| Formula | Case | Theory | Mean bond length of V [Å] |
|---|---|---|---|
| monoclinic (P21/c) ZrO2 with Y on 3.12% of the cation sites and V on 3.12% of the cation sites | stress-free, one quasi-random Zr30YVO64 cell | r2SCAN+rVV10 | 1.832 |